Computed values

crystal, symmetry, case, theory, remark, result
wurtzite ZnO, P63mc, "Co on Zn's site, neutral, 3 unpaired electrons, 1e20 defects/cm³", r2SCAN + T-matrix and Boltzmann transport, this method missed its lab check; leaves out scattering by the defect's spin or reorientation; the change in the bonds probably reaches beyond the atoms calculated, in-plane (⊥ c) lattice thermal conductivity at 300 K 46.1 W m⁻¹ K⁻¹; c-axis lattice thermal conductivity κL at 300 K 50.8 W m⁻¹ K⁻¹
diamond cubic elemental silicon, Fd-3m, "point defect Mo_Si, charge -1, 1 unpaired electron, no free-carrier scattering", HSE06 (partly with r2SCAN force constants) + T-matrix and Boltzmann transport, "the same calculation in r2SCAN missed its lab check on dopants that give free carriers; leaves out scattering by the defect's spin or reorientation; rough, as it's largely extrapolated to long waves; from a small supercell, whose images affect the defect strongly; the force constants are rough", lattice part of the thermal conductivity at 300 K with 1 × 10²¹ defects per cm³ 27.2 W m⁻¹ K⁻¹